| compound | system | theory | remark | result |
|---|---|---|---|---|
| hydroxylated m-ZrO₂(1̄11) slab with 4.5 bridge-bonded OH per nm² of surface | surface O atom (bonded to 3 Zr, and to Si of the adsorbate; 0.8 Å below the adsorbate-free surface's top heavy atom) beside intact adsorbed SiHCl3, coverage 0.75 per nm² | HSE06 ΔSCF on r²SCAN+rVV10 geometries | its lab check passed, but had no case like this; at best metastable, as a reacted form is lower; a bond of the surface opens | O 1s core-level binding energy (CLBE, from the surface's pre-adsorption vacuum level, aligned to one measured peak) 535.29 eV; O 1s binding energy shift relative to the substrate peak 0.66 eV |
| Te solute occupying a host-atom site in the Σ5 (210)/[001] symmetric tilt GB of fcc Cu | one Te atom per 0.14 nm² of boundary, pulled along its normal at 0 K with the lateral lattice held, 30-site bicrystal 3.6 Å across at its narrowest with boundaries 12 Å apart, strain counted from the clean bicrystal's length | DFT-r2SCAN | not fully relaxed | largest void radius r_void to the nearest atomic center at ε = 27% 3.0 Å; largest lateral relative displacement of neighbouring atom pairs at 27% strain 4.3 Å |
| sapphire (Al₂O₃) | N_{O} center, net spin 0 μB at charge +1 and 1 μB at charge 0 | r²SCAN + one-dimensional multiphonon theory with HSE06 coupling | the spin is unsure; a lower electronic state was found; one vibration describes it poorly; such values missed their lab check badly, and real capture can be far faster | direct non-radiative multiphonon capture cross-section for holes at 300 K, defect initially in charge state 0 1.5e-19 cm² |
| amorphous SiOₓ with x = 1.75 (modelled as Si40O70) | one He atom, at one cell's bottleneck, in a ring of 7 Si and 7 O atoms, centred 2.07 Å from the nearest atom of the undisturbed glass, closest contact He to O 2.28 Å | r²SCAN on r²SCAN+rVV10 geometries | not checked against measurements; the glass is a bond-switching model; a structure isn't fully relaxed | percolation barrier for diffusion through the glass, measured from the deepest site 0.42 eV |